crystal & case & theory & computed maximum bandgap in the neighbourhood of the Fermi energy [eV] & computed occupied-unoccupied gap [eV] \\
\hline
MoS2 & sheet & WC & 1.779 & 1.779 \\
Na3As-type lithium phosphide & As-on-P substitution, +2% biaxial strain in the (0001) plane, 1/18 doping & DFT-LDA & 0.709 & 0.709 \\